At the PBE+D3 level, a (100)-oriented GeSiO₄ surface (space group Cmmm, No. 65) (12.3 Å film) shows a CBM depth below vacuum of 5.73 eV.

According to r2SCAN meta-GGA, SnSiGe₂O₈ (space group P1̄, No. 2) (remark: doubtful: it includes the strain energy of another functional's geometry) has an E_mix (ref. SnGeO₄ and SiGeO₄, both P21/c) of -15.30 meV/atom.

At the DFT (PBEsol) level, WMoN2 (space group Pmm2) shows a mean density of states in a window of roughly ±0.4 eV centred on EF of 0.526 states/eV per atom.

According to DFT (PBEsol), MnFeAuAl (space group F-43m) has a mean density of states in a window of roughly ±0.4 eV centred on EF of 0.556 states/eV per atom, a spin polarization near EF of 16.36 % and a largest atomic spin magnetic moment of 3.091 Bohr magnetons.